First-principles data

compound; symmetry; case; method; e²qQ/h of ²⁷Al [MHz]; net unpaired spin inside the atomic Voronoi polyhedron [electrons]
w-AlN; -; complex formed by B on the Al site and Ca on the Al site, charge +1, spin 1, about C1 symmetry, nucleus: Al with 4 N at 1.86 to 1.91 Å, 4.52 Å from the atom with the most spin; PBEsol on HSE06 geometries; 5.27; -0.001
alpha-Al2O3; #167; complex formed by Zr on the Al site and Zr on the Al site, charge -1, spin 1/2, about Ci symmetry, nucleus: Al with 6 O at 1.85 to 2.00 Å, 3.55 Å from the atom with the most spin, mean of 2 alike; PBEsol on HSE06 geometries; -4.23; 0.002